sylvanite AgAuTe$_4$, neutral Vac$_{Ag}$ defect, silver-rich environment by r2SCAN+rVV10 → ΔE$_f$ 0.7 eV
Mo$_{31}$SiS$_{64}$ (space group P$\bar{6}$m2) by HSE06 hybrid DFT → calculated band gap E$_g$ 0.4 eV
Cu$_3$TaTe$_4$ (space group I$\bar{4}$2m), (100) facet by r2SCAN+rVV10 → surface energy γ 0.2 J/m^2
hexagonal GdSi$_2$ by r2SCAN meta-GGA → total magnetic moment per atom 0.0 Bohr magnetons per atom
FeNiCuGe$_2$ (space group P3m1) by r2SCAN meta-GGA → average volume per atom 14 Å3/atom
PtAg$_{24}$Sn$_7$ (space group Imm2) by r2SCAN meta-GGA → shear modulus μ 27 GPa, Young's modulus E 74 GPa
FeMo$_{17}$N$_{36}$ (space group Cm) by HSE06 hybrid DFT → calculated band gap E$_g$ 0.0 eV
Sc$_2$Ge$_2$O$_7$ (space group P2$_1$/m), (12$\bar{1}$) facet by r2SCAN+rVV10 → surface energy γ 1.3 J/m^2